Formula & System & Theory & Remark & Standard deviation over sites of the +1/0 transition level above the valence band edge [eV] \\
\hline
amorphous O$_{0.5714}$Al$_{0.2857}$Mg$_{0.1429}$ & F at the O position (FO) & HSE & this method failed its lab check; a learned potential made the glass; often metastable & 0.19 \\